formula & symmetry & functional & volume per atom [Å3/atom] \\
\hline
EuO₃Tc & I4/mcm & r²SCAN & 12.3 \\